Task: estimate the an optimally tuned hybrid (PBE-based, from PBEsol's permittivity) result for RbPrO₂ (space group Cmcm, No. 63) (permittivity: PBEsol) (remark: 4f levels left out).
Answer: calculated E_g,dir − E_g,fund (OT hybrid functional) 0.07 eV, optimally tuned α_SR 24.8 % and spread of the WF selected for tuning 1.45 Å²